Crystal, Space group, Case, Functional, Cell volume per atom [Å³ per atom]
La5Ag, P4/mmm, (110) in-plane biaxial strain of +3%, vdW-DF-cx, 32